{"formula": "Y2Al3Si2", "sg": "C2/m", "case": "(100) surface, 19.8 Å film", "xc": "GGA-PBEsol", "electron work function [eV]": 3.73}
{"formula": "Ru2Ir2CuAl3", "sg": "R-3m", "case": "(11-20) surface, 6.3 Å film", "xc": "r²SCAN", "electron work function [eV]": 4.89}
{"formula": "Ta12Cr", "sg": "R-3m", "case": "(10-11) surface, 9.2 Å film", "xc": "r2SCAN+SOC", "electron work function [eV]": 4.12}
{"formula": "Y2MnGa3(10-10)", "sg": "P63/mmc, #194", "case": "9.5 Å thick", "xc": "r2SCAN+rVV10", "electron work function [eV]": 3.13}